DFT results

Calculations on C14H10O6S (P2_1/m, No. 11) with r2SCAN+rVV10 yield a distance to the next valence band of 0.00 eV.
With r²SCAN, we obtain for Ca3Ni2O6 (I4/mmm, No. 139) a mean spins with what they induce (Ni) of 0.95 μB.
With r2SCAN+rVV10, we obtain for Rb2Th(SH)2S2 (C2/m, No. 12) a mean Bader basin volume (Rb) of 27.9 Å³, a mean Bader basin volume (Th) of 21.3 Å³, a mean Bader basin volume (H) of 7.5 Å³ and a mean Bader basin volume (S) of 34.4 Å³.
Calculations on CaMgBi2 (P4/nmm, No. 129) with r2SCAN+rVV10 yield a quadrupole coupling size (Mg) of 0.490 MHz and a highest NQR line (Mg) of 0.147 MHz.
Calculations on RhIr2Sn4 (R-3m, No. 166) with r²SCAN yield a nearest neighbours (Ir–Sn) of 2.63 Å and a nearest neighbours (Rh–Sn) of 2.73 Å.
Calculations on Sr3AuIn (C2/m, No. 12) with r²SCAN yield a nearest neighbours (In–In) of 3.05 Å and a nearest neighbours (Sr–Au) of 3.15 Å.
Calculations on Y3AsO6 (Cmc2_1, No. 36) with r2SCAN shifted to the HSE06 gap yield an onset of direct absorption at 1 per μm of 4.31 eV, a calculated onset above band gap of 0.20 eV, an onset of direct absorption at 10 per μm of 4.33 eV, a direct absorption at 589 nm of 0.00 per μm and an efficiency of an ideal solar cell 0.5 μm thick by direct absorption of 0.0 %.
With r2SCAN shifted to the HSE06 gap, we obtain for La4N2S3 (Pnnm, No. 58) a refractive index at long wavelengths of 2.48, an electronic permittivity of 6.15, a refractive index at 589 nm of 2.65, a birefringence at long wavelengths of 0.035, a birefringence at 589 nm of 0.044 and an onset of direct absorption at 1 per μm of 2.62 eV.
With r²SCAN, we obtain for Ca2Pd3AuIn2 (P3m1) a states at the Fermi level of 0.44 per eV per atom.
Calculations on Sr4Al6O12Se (I-43m) with r²SCAN yield a calculated least direct gap of 3.52 eV.
Calculations on CH3N5 (P2_12_12_1, No. 19) with r2SCAN with spin–orbit coupling yield a valence spin splitting of 0.00 meV and a conduction spin splitting of 0.00 meV.
With r²SCAN, we obtain for Ag2TiO3 (C2/c, No. 15) a mean Bader basin volume (Ag) of 18.7 Å³, a mean Bader basin volume (Ti) of 7.0 Å³ and a mean Bader basin volume (O) of 11.9 Å³.
With r²SCAN, we obtain for AgVS2 (C2/m, No. 12) a distance to the next valence band of its spin of 0.23 eV.
Calculations on BaCu2(PO4)2·H2O (P2_12_12_1, No. 19) with r²SCAN yield an electron mass (along b) of 8.7 m_e and an electron mass (along a) of 19 m_e.
Calculations on TlMoO2(PO4) (Fddd) with r²SCAN yield a nearest neighbours (P–O) of 1.52 Å, a nearest neighbours (Mo–O) of 1.70 Å and a nearest neighbours (Tl–O) of 2.87 Å.
Calculations on BaIr2Ge2 (Fddd, No. 70) with r²SCAN yield a states at the Fermi level of 0.41 per eV per atom.
Calculations on K3LaAc2Te6 (C2/m) with r2SCAN+rVV10 yield an electrons per atom (filled shells, Ac 5f) of 0.4, a band centre from the valence band top (filled shells, Ac 5f) of -1.74 eV, an electrons per atom (filled shells, Te 5s) of 1.7, a band centre from the valence band top (filled shells, Te 5s) of -9.48 eV, an electrons per atom (filled shells, Te 5p) of 4.8 and a band centre from the valence band top (filled shells, Te 5p) of -1.10 eV.
With r2SCAN+U, we obtain for AgCu2IrCl8 (P-1, No. 2) a mean Bader basin volume (Ag) of 18.6 Å³, a mean Bader basin volume (Cu) of 13.8 Å³, a mean Bader basin volume (Ir) of 14.2 Å³ and a mean Bader basin volume (Cl) of 26.4 Å³.
With r²SCAN, we obtain for Zr2WMn3 (R-3m, No. 166) a states at the Fermi level per eV per atom of its element (Zr 4d) of 0.37, a states at the Fermi level per eV per atom of its element (W 5d) of 0.38 and a states at the Fermi level per eV per atom of its element (Mn 3d) of 0.63.
Calculations on SrPdPtSn2 (P4/nmm) with r²SCAN yield an absorption of a small sphere in water (400 to 700 nm) of 35 μm²/μm³ and an absorption of a small sphere in water (700 to 1350 nm) of 4.4 μm²/μm³.
With r2SCAN+rVV10, we obtain for GeSbS (C2/m, No. 12) an elastic constant (C44) of 4.9 GPa, an elastic constant (C55) of 15.9 GPa, an elastic constant (C66) of 1.8 GPa, an elastic constant (C15) of -1.9 GPa, an elastic constant (C25) of -0.6 GPa and an elastic constant (C35) of -6.4 GPa.
Calculations on CsCuWS4 (P2_1/m, No. 11) with r2SCAN+rVV10 yield a band centre from the valence band top (filled shells, S 3p) of -2.78 eV.
With r²SCAN, we obtain for Ba3Ag2Zn9 (Immm, No. 71) a volume of 23.3 Å³ per atom.
Calculations on NbCo2Pd (P4/mmm, No. 123) with r²SCAN yield a net magnetic moment of 0.22 μB per atom.